r²SCAN-D4//rev-vdW-DF2 run on sublimation 1/2 Hf2(C8H20N2Si)4(s) → HfC16H40N4Si2(g) (C8H20N2Si has SMILES CC(C)[N-][Si](C)(C)[N-]C(C)C), hypothetical P21/c molecular crystal with 4 formula units in the primitive cell, packing taken from the Zr analog (remark: the same calculation in rev-vdW-DF2 missed its lab check on differences between like compounds) finished: electronic sublimation energy (no vibrational corrections) = 164.8 kJ/mol, Δ_subH at 298 K (approximated by static Δ_subE − 2RT) = 159.8 kJ/mol
r²SCAN-D4//rev-vdW-DF2 run on solid Sn(C12H20P)2 (C12H20P has SMILES CC(C)(C)c1ccc(C(C)(C)C)[p-]1), molecular solid with P21/c symmetry, 8-formula-unit primitive cell, idealized ordered version of a disordered crystal (remark: the same calculation in rev-vdW-DF2 missed its lab check on differences between like compounds) finished: electronic sublimation energy (no vibrational corrections) = 119.4 kJ/mol, Δ_subH at 298 K (approximated by static Δ_subE − 2RT) = 114.4 kJ/mol, change in D4 dispersion energy on sublimation (static, gas minus crystal) = 92.4 kJ/mol
PBE0-D4//rev-vdW-DF2 run on the sublimation BiF5(s) → BiF5(g), chain structure, space group I4/m, 1 formula unit per primitive cell (remark: the same calculation in rev-vdW-DF2 missed its lab check on differences between like compounds; the crystal's bond lengths may be wrong, to judge by measurements) finished: electronic sublimation energy (no vibrational corrections) = 106.5 kJ/mol, molar enthalpy of sublimation at T = 298 K = 101.8 kJ/mol, change in D4 dispersion energy on sublimation (static, gas minus crystal) = 53.8 kJ/mol
r²SCAN+rVV10//rev-vdW-DF2 run on sublimation 1/2 In2(C2H6NO)2(Et)4(s) → InC6H16NO(g) (C2H6NO has SMILES NCC[O-]), hypothetical P21/c molecular crystal with 2 formula units in the primitive cell, packing taken from the Al analog (remark: the same calculation in rev-vdW-DF2 missed its lab check on differences between like compounds) finished: electronic sublimation energy (no vibrational corrections) = 145.4 kJ/mol, molar enthalpy of sublimation at T = 298 K = 141.3 kJ/mol
rev-vdW-DF2 run on sublimation 1/2 Mn2(C9H20N3)2(hmds)2(s) → MnC15H38N4Si2(g) (C9H20N3 has SMILES CCN(CC)C(=[N-])N(CC)CC), crystalline molecular solid, P-1 symmetry, primitive-cell Z = 2 (remark: this method missed its lab check on differences between like compounds; the crystal's bond lengths may be wrong, to judge by measurements; this functional's sublimation energies depend on the pseudopotentials) finished: electronic sublimation energy (no vibrational corrections) = 221.0 kJ/mol, Δ_subH at 298 K (approximated by static Δ_subE − 2RT) = 216.0 kJ/mol
rev-vdW-DF2 run on solid Sm(diglyme)(hfac)3, molecular crystal, space group P21/c, 4 formula units per primitive cell, an ordered model of a disordered crystal (remark: this method missed its lab check on differences between like compounds; this functional's sublimation energies depend on the pseudopotentials) finished: electronic sublimation energy (no vibrational corrections) = 156.4 kJ/mol, Δ_subH at 298 K (approximated by static Δ_subE − 2RT) = 151.4 kJ/mol, cohesive energy of the crystal relative to unrelaxed molecules = 176.2 kJ/mol, monomer relaxation energy E(optimized) − E(crystal geometry) = -19.8 kJ/mol
r²SCAN+rVV10//rev-vdW-DF2 run on solid Hf(C7H13N2)2(NEt2)2 (C7H13N2 has SMILES CN=C(C)C=C(C)[N-]C), molecular crystal, space group P21/c, 4 formula units per primitive cell, hypothetical packing copied from the Zr analogue (remark: the same calculation in rev-vdW-DF2 missed its lab check on differences between like compounds) finished: electronic sublimation energy (no vibrational corrections) = 154.5 kJ/mol, Δ_subH at 298 K (approximated by static Δ_subE − 2RT) = 149.5 kJ/mol
r²SCAN+rVV10//rev-vdW-DF2 run on crystalline V(acac)3, molecular crystal, space group P21/c (remark: the same calculation in rev-vdW-DF2 missed its lab check on differences between like compounds) finished: electronic sublimation energy (no vibrational corrections) = 147.5 kJ/mol, molar enthalpy of sublimation at T = 298 K = 142.2 kJ/mol
r²SCAN-D4//rev-vdW-DF2 run on solid Li4Na4(OtBu)8, molecules packed in space group P21, Z(primitive) = 4 (remark: the same calculation in rev-vdW-DF2 missed its lab check on differences between like compounds) finished: electronic sublimation energy (no vibrational corrections) = 132.5 kJ/mol, Δ_subH at 298 K (approximated by static Δ_subE − 2RT) = 127.5 kJ/mol, change in D4 dispersion energy on sublimation (static, gas minus crystal) = 102.1 kJ/mol
rev-vdW-DF2 run on solid Fe(C5H4tBu)(P5), Pnma molecular crystal, 12 f.u. per primitive cell (remark: this method missed its lab check on differences between like compounds; this functional's sublimation energies depend on the pseudopotentials) finished: electronic sublimation energy (no vibrational corrections) = 117.5 kJ/mol, Δ_subH at 298 K (approximated by static Δ_subE − 2RT) = 112.6 kJ/mol, cohesive energy of the crystal relative to unrelaxed molecules = 118.4 kJ/mol, monomer relaxation energy E(optimized) − E(crystal geometry) = -0.8 kJ/mol
r²SCAN+rVV10//rev-vdW-DF2 run on solid Zr(C16H25NSi)(NMe2)2 (C16H25NSi has SMILES CC(C)(C)[N-][Si](C)(C)[c-]1cc2c(c1)C1CCC2C1), molecular crystal, space group Pbca, 8 formula units per primitive cell, an ordered model of a disordered crystal (remark: the same calculation in rev-vdW-DF2 missed its lab check on differences between like compounds) finished: electronic sublimation energy (no vibrational corrections) = 131.2 kJ/mol, Δ_subH at 298 K (approximated by static Δ_subE − 2RT) = 126.3 kJ/mol
r²SCAN-D4//rev-vdW-DF2 run on sublimation In2(NHtBu)2(NMe2)4(s) → In2(NHtBu)2(NMe2)4(g), hypothetical P21/c molecular crystal with 2 formula units in the primitive cell, packing taken from the Al analog (remark: the same calculation in rev-vdW-DF2 missed its lab check on differences between like compounds; the real compound may be bridged, and far less volatile) finished: electronic sublimation energy (no vibrational corrections) = 128.0 kJ/mol, Δ_subH at 298 K (approximated by static Δ_subE − 2RT) = 123.1 kJ/mol, change in D4 dispersion energy on sublimation (static, gas minus crystal) = 85.5 kJ/mol
PBE0-D4//rev-vdW-DF2 run on sublimation Al2(C8H18As)2(Et)4(s) → Al2(C8H18As)2(Et)4(g) (C8H18As has SMILES CC(C)(C)[As-]C(C)(C)C), hypothetical P2/c molecular crystal with 2 formula units in the primitive cell, packing taken from the In analog (remark: the same calculation in rev-vdW-DF2 missed its lab check on differences between like compounds) finished: electronic sublimation energy (no vibrational corrections) = 122.2 kJ/mol, Δ_subH at 298 K (approximated by static Δ_subE − 2RT) = 117.2 kJ/mol, change in D4 dispersion energy on sublimation (static, gas minus crystal) = 150.0 kJ/mol
r²SCAN+rVV10//rev-vdW-DF2 run on solid Zr(C17H29)(C7H7) (C17H29 has SMILES CC(C)(C)c1cc(C(C)(C)C)[c-](C(C)(C)C)c1, C7H7 has SMILES C1=CC=C[CH-]C=C1), crystalline molecular solid, P21/c symmetry, primitive-cell Z = 4 (remark: the same calculation in rev-vdW-DF2 missed its lab check on differences between like compounds) finished: electronic sublimation energy (no vibrational corrections) = 138.8 kJ/mol, Δ_subH at 298 K (approximated by static Δ_subE − 2RT) = 133.8 kJ/mol
rev-vdW-DF2 run on the sublimation 1/2 V2(OiPr)8(s) → VC12H28O4(g), molecular crystal, space group P-1, 1 formula unit per primitive cell (remark: this method missed its lab check on differences between like compounds; this functional's sublimation energies depend on the pseudopotentials) finished: electronic sublimation energy (no vibrational corrections) = 121.5 kJ/mol, molar enthalpy of sublimation at T = 298 K = 117.1 kJ/mol